First-principles data

hydroxylated α-cristobalite SiO2(101) (single silanols, 4.9 OH/nm²), reaction O-H* + Sn(OMe)4 → O-Sn(OMe)3* + MeOH (first ligand exchange), 1.63 nm² supercell / RPBE//r2SCAN+rVV10 (remark: not checked against measurements) / reactant Ead (negative for exothermic adsorption) 0.07 eV / reaction energy from separated reactants to separated products -0.16 eV / ΔE_rxn (separated reactants → separated products, best site found) -0.16 eV / energy of reaction with all products still adsorbed, relative to the isolated reactants -0.20 eV / desorption energy of the gaseous byproduct 0.04 eV
chlorine-terminated silicon (111) with one Si-Cl bond per top-layer atom, etch step (*Si)3SiCl + H2O(g) → (*Si)2SiCl(OH) + *SiH (H2O breaking the Si-Si back bond), 1.15 nm² surface cell / HSE06-D3(BJ)//r2SCAN+rVV10 with a ωB97M-V cluster correction (remark: not checked against measurements) / initial-state adsorption energy Ead (negative for binding) -0.10 eV / product energy relative to the separated reactants 0.36 eV